| Compound | Space group | System | Theory | Surface energy [J/m²] |
|---|---|---|---|---|
| Cl5 Cs2 Nb1 Se1 | I4mm | (100) face, 7.3-Å-thick slab | PET-OMAD-S+D3(BJ) (machine-learned potential) | 0.26 |